Calculated properties

At the r²SCAN level, the F1 La4 N3(01-18) surface [R-3m] (remark: on (01−18), next to La and N) shows a H2 dissociation TS energy (r2SCAN) of 0.14 eV and an energy of dissociatively adsorbed H2 with adjacent fragments, using the r²SCAN functional of -0.32 eV.

At the r²SCAN level, a (213) slab of niobium gallium silicide Nb5GaSi2 [I4/mcm] (remark: on (213), next to Nb, at a higher saddle than the lowest, with the bond at 0.84 Å) shows a H2 dissociation TS energy (r2SCAN) of -0.49 eV.